DFT results

With DFT-r2SCAN, we obtain for Al2Ga2YCa (P-3m1) an ε″ (interband, 3 eV) of 14 and an ε″ (interband, 5 eV) of 7.1.

Calculations on Au2Ag3Mg2 (C2/m) with DFT-r2SCAN yield an ε″ (interband, 0.5 eV) of 89, an ε″ (interband, 0.75 eV) of 83, an ε″ (interband, 1 eV) of 42, an ε″ (interband, 1.25 eV) of 22, an ε″ (interband, 1.5 eV) of 15 and an ε″ (interband, 2 eV) of 6.7.

With DFT-r2SCAN, we obtain for Hf5RuZn4 (P4/mmm) an ε″ (interband, 0.5 eV) of 39, an ε″ (interband, 0.75 eV) of 32, an ε″ (interband, 1 eV) of 32, an ε″ (interband, 1.25 eV) of 27, an ε″ (interband, 1.5 eV) of 28 and an ε″ (interband, 2 eV) of 28.

With DFT-r2SCAN, we obtain for La3NiZn (C2/m) an ε″ (interband, 0.5 eV) of 87, an ε″ (interband, 0.75 eV) of 58, an ε″ (interband, 1 eV) of 45, an ε″ (interband, 1.25 eV) of 42, an ε″ (interband, 1.5 eV) of 35 and an ε″ (interband, 2 eV) of 25.